SiCl$_{4}$ adsorbed on Si-terminated IrSi(011) (axes b < a < c) precovered with 19.1 Ir per nm², 1.57 nm² cell
functional: rev-vdW-DF2
remark: this method missed its lab check on clean surfaces; the surface itself rearranges; it binds differently on the clean surface
ΔΔE_ads vs. clean surface (positive = weaker binding): -0.22 eV

wurtzite zinc oxide, potassium substituting for zinc, charge 0, spin 1/2, about Cs symmetry, nucleus: K with 5 O at 2.39 to 3.16 Å, part of the defect, 2.39 Å from the atom with the most spin
functional: HSE06 hybrid DFT
quadrupole coupling constant C$_{Q}$ of ³⁹K: 4.52 MHz
asymmetry parameter of the electric-field-gradient (EFG) tensor: 0.14
integrated spin magnetization in the atom's Voronoi volume: 0.023 electrons
spin-up minus spin-down p occupation in the atom's PAW sphere: 0.015 electrons
N$_{d}$↑ − N$_{d}$↓ in the atom's PAW sphere: 0.003 electrons

reaction CoCp2(g) + 10 O2(g) → Co(s) + 10 CO2(g) + 5 H2(g)
functional: ωB97M-V with measured sublimation enthalpies
remark: this method missed its lab check
reaction enthalpy ΔH at T = 298 K: -43.19 eV

amorphous oxide of In and Ga in the atomic ratio 3:1, Ga atom (bonded to 4 O; 2.90 Å from the defect) at an O vacancy holding one H (charge +1; as H on metal; the missing O was bonded to 4 In; nearest metals In at 2.2 Å, In at 2.4 Å, In at 2.6 Å, In at 2.7 Å and Ga at 2.9 Å)
functional: LAK on r2SCAN geometries
remark: such values missed their lab check; a learned potential made the glass
NQCC C_Q for Ga-71: 21.4 MHz

amorphous oxide of Ga and Zn in the atomic ratio 1:2, O atom (of a hydroxyl; neighbours Zn at 2.03 Å (which has 4 O), Zn at 2.12 Å (4 O), Zn at 2.13 Å (4 O); H at 0.972 Å; 0.97 Å from the defect) at interstitial H (charge +1; as a hydroxyl; nearest metals Zn at 2.5 Å, Zn at 2.5 Å, Zn at 2.5 Å, Zn at 2.9 Å and Ga at 2.9 Å), 1 eV broadening, energy scale calibrated to ZnO's measured peak
functional: LAK with a full core hole on r2SCAN geometries
remark: such values missed their lab check; a learned potential made the glass
photon energy at which the O K-edge absorption cross section first reaches 0.25 Mb: 533.59 eV
spectral centroid E$_{c}$ of the oxygen K-edge absorption in the range 528 to 548 eV: 539.09 eV
O K-edge XANES peak energy (peak 1 of 3): 535.8 eV
energy of the 2nd of 3 maxima in the oxygen K-edge X-ray absorption spectrum: 538.8 eV
position of the 3rd of 3 oxygen K-edge X-ray absorption peaks: 544.3 eV

alpha-quartz SiO2 (space group P3221), vacancy of O next to a vacancy of O, net spin 1 μB at charge +1 and 0 μB at charge 0, in a metastable form at charge +1
functional: HISS
remark: one charge is never the lowest (negative U); such values missed their lab check
free-to-bound emission linewidth at 0 K (electron capture in charge state +1): 0.88 eV

V_N near the SiO$_{2}$/GaN interface on the polar faces of GaN, 1.3 Å into the GaN from interface 1, the Ga face, (0001), of GaN against SiO2, at a site bonded to 4 Ga
functional: HISS
remark: one site in one model; a metastable level in HSE06; the defect moves or rebonds away from this site; includes a wider rearrangement of the stack; a lower state of another sort isn't counted; not converged with the cell's size; the same calculation in HSE06 missed its lab check
defect transition level (+3/+2) above E$_{V}$ of GaN: 2.43 eV

Si–N bond cleavage in Si(NH$_{2}$)(OH)$_{2}$-NHSiH$_{3}$ (a silicon nitride cluster model) by OH⁻ with N(CH$_{3}$)$_{4}$⁺ in aqueous solution, 3 further explicit waters, etchant at 1 mol/L, its parts already together, associative path
functional: PBE0-D3(BJ)/SMD//B3LYP-D4
remark: this method missed its lab check
Gibbs energy ΔG of the post-reactive complex relative to the reactants at infinite separation (25 °C): -37.9 kJ/mol

SnO$_{2}$ in the amorphous state, reaction Sn-O + HBr → Sn-Br + H-O of one molecule with one Sn-O bond, at one 1.98 Å bond picked for a low product, with the attacked Sn bonded to 6 O, and the leaving O to 2 Sn at an angle of 125° to the bond
functional: PBE0-D3(BJ) on r2SCAN+rVV10 geometries
remark: a learned potential made the glass; the molecule falls apart with no barrier
calculated E$_{g}$(Γ) of the product cell: 2.80 eV

the transition state of the gas-phase ligand exchange MoF6 + GeH4 → MoHF5 + GeH3F, singlet path
functional: ωB97X-D3(BJ)
forming Ge–F bond length: 2.09 Å
Mayer bond order between the bond-forming Ge and F atoms: 0.30

B-O bond of B(OH)F-OSi(OH)$_{3}$ (model cluster of borosilicate glass) cleaved in water by two HF units, 3 further explicit waters, etchant at 1 mol/L, its parts already together, associative path
functional: PBE0-D3(BJ)/SMD//B3LYP-D4
remark: this method missed its lab check; the change with temperature is unreliable; rough, as its top isn't a saddle; a lower path may exist
log10(k$_{Eyring}$/s⁻¹) per bond at 80 °C with 1 mol/L pre-associated etchant: 5.1

clean (111) facet of bixbyite-structured Y$_{2}$O$_{3}$, C atom (in C5H7O2; bonded to O and 2 C; one of 2 alike) of reacted acetylacetone (enol) (split into C5H7O2 (on Y) and H (on O)), coverage 0.52 per nm²
functional: r2SCAN ΔSCF on r2SCAN+rVV10 geometries
remark: not checked against measurements; other products may be lower; less sure, as electrons probably drifted into a level that the hole pulls down
C 1s core-level shift (CLS) vs. C bonded to O and 2 C in gas-phase Hacac (C–O 1.25 Å, C–C 1.43–1.50 Å): -0.88 eV
final-state (screening) part of the C 1s shift (relative to C bonded to O and 2 C in gaseous Hacac, C-O 1.25 Å, C-C 1.43 to 1.50 Å): -1.43 eV

otherwise H-covered Si(001)-2×1, reaction GeCl4(g) → GeCl3* + Cl* (dissociative adsorption) at neighbouring atoms of two dimers in one row (bare Si and bare Si), 2.36 nm² cell
functional: r2SCAN+rVV10
interatomic distance of the newly created Ge-Si bond in the reaction product: 2.39 Å
interatomic distance of the newly created Cl-Si bond in the reaction product: 2.08 Å

m-zirconia, fluorine–calcium complex (F$_{\mathrm{O}}$–Ca$_{\mathrm{Zr}}$), charge 0, spin 1/2, on the O site with 3 Zr at a mean 2.09 Å, about C1 symmetry, nucleus: Zr with 7 O at 1.99 to 2.35 Å, 2.14 Å from the atom with the most spin
functional: r2SCAN on HSE06 geometries
remark: this charge is never the stable one; the isotropic part lacks core polarization; in a test radical the isotropic part was over 25% off the all-electron value
anisotropic component (A∥ − A$_{iso}$)/2 of the ⁹¹Zr hyperfine tensor: -2.16 MHz

elementary step *Al(N(CH$_{3}$)$_{3}$) → *Al + *N(CH$_{3}$)$_{3}$ on the Al termination of Ni$_{2}$Al$_{3}$(10$\bar{1}$1)
functional: RPBE//rev-vdW-DF2
remark: this method puts whole depositions too far uphill
reaction energy at infinite separation of the adsorbed species: 0.21 eV

bare Pd(111) slab, surface Pd atom (bonded to 9 Pd, and to Ti of the adsorbate; level with the adsorbate-free surface's top heavy atom; one of 3 alike) beside the adsorbed product of the step TiCl4 → TiCl3* + Cl*, coverage 0.95 per nm²
functional: r2SCAN+rVV10
remark: the product may have lower forms
minimum Pd–Pd bond length: 2.73 Å
longest Pd-Pd bond distance: 2.77 Å
Pd–Ti bond length to the adsorbate: 2.52 Å

rhodium silicide (space group No. 62), freestanding nanowire (growth direction [100], diameter 0.94 nm), 28 atoms per repeat, as Rh14Si14
functional: RPBE on rescaled r2SCAN geometries
remark: this method missed its lab check on elements' work functions; partly reconstructed from the ideal cut
electron work function: 4.53 eV

In-Ga-Zn oxide (amorphous, 3:1:1 metal atomic ratio), O atom (of a hydroxyl; neighbours In at 2.20 Å (which has 5 O), In at 2.22 Å (5 O), In at 2.40 Å (6 O); H at 1.003 Å; 1.0 Å from the defect) at interstitial H (charge +1; as a hydroxyl; nearest metals In at 2.6 Å, Ga at 2.7 Å, In at 2.7 Å, In at 2.8 Å and In at 2.8 Å)
functional: r2SCAN with half a core hole
remark: such values missed their lab check; a learned potential made the glass
ΔE$_{onset}$ (O K-edge XAS, relative to the same atom without the defect): 1.44 eV
ΔE$_{centroid}$ (O K-edge XAS, relative to the same atom without the defect): 1.17 eV

reaction Ir(C2H4)2(Cp)* → Ir(C2H4)(Cp)* + C2H4* on Ir(211) precovered with 7.7 CO per nm², 1.82 nm² cell
functional: harmonic transition-state theory on rev-vdW-DF2
remark: this method missed its lab check on clean surfaces' barriers; any barrier to entering the layer is left out; may be too fast, as any rise to the separated fragments isn't counted
log10 of the reactive sticking coefficient at 300 °C, neglecting site blocking by the layer: 0.0

hexagonal lanthanum oxide, carbon substituting for oxygen, net spin 0 μB at charge +4 and 1 μB at charge +3, in a metastable form at charge +4
functional: r2SCAN meta-GGA
remark: one charge is never the lowest (negative U); such barriers missed their lab check, and real ones can be far lower
Marcus activation energy for electron capture by the defect in charge state +4: 0.25 eV

Ge monovacancy near the interface between GeO$_{2}$ and Ge(001), 0.1 Å into the amorphous GeO2 from interface 2, at a site bonded to 1 Ge + 3 O, Fermi level at the VBM of Ge, against Ge
functional: r2SCAN meta-GGA
remark: one site in one model; includes a wider rearrangement of the stack; not checked against measurements
formation energy for a defect charge of 0: 0.39 eV

molybdenum disilicide (space group No. 139), manganese substituting for silicon
functional: r2SCAN meta-GGA
Mn Bader charge: 0.57 e
magnetic moment on the Mn atom: 3.73 μ_B
V$_{rel}$: 3.5 Å³
nearest Mn–Si separation: 2.56 Å
nearest Mn–Mo separation: 2.66 Å

single Al adatom at an Sb-substituted A-type step of Al(111), with every second edge atom replaced by Sb
functional: transition-state theory on PBEsol with r2SCAN+rVV10's prefactor
remark: the same calculation in r2SCAN+rVV10 missed its lab check on barriers; the adatom is metastable, as it's lower once it enters or rearranges the surface; the added element's arrangement is assumed; only a scale, as the barrier is under 3 kT
Γ$_{hop}$ per path on the terrace at 25 °C: 4.5e+11 s⁻¹
Γ$_{hop}$ per path on the terrace at 100 °C: 6.8e+11 s⁻¹
Γ$_{hop}$ per path on the terrace at 250 °C: 1.1e+12 s⁻¹
Γ$_{hop}$ per path on the terrace at 400 °C: 1.4e+12 s⁻¹

3C-silicon carbide (space group No. 216), phosphorus–oxygen complex (P$_{\mathrm{Si}}$–O$_{\mathrm{C}}$), 3C polytype, charge +1, C3v symmetry
functional: r2SCAN meta-GGA
mean separation of the defect's oxygen atom from 3 neighbouring silicon atoms: 1.812 Å
mean separation of the defect's phosphorus atom from 3 neighbouring carbon atoms: 1.844 Å
total spin moment m$_{spin}$: 0 μ_B